formula & theory & remark & solute segregation energy from the preferred site in bulk molybdenum (negative for binding) [eV] \\
\hline
H diffusion along the Σ11 (332)[1-10] symmetric tilt grain boundary in bcc Mo & r²SCAN & this method missed its lab check & -0.82 \\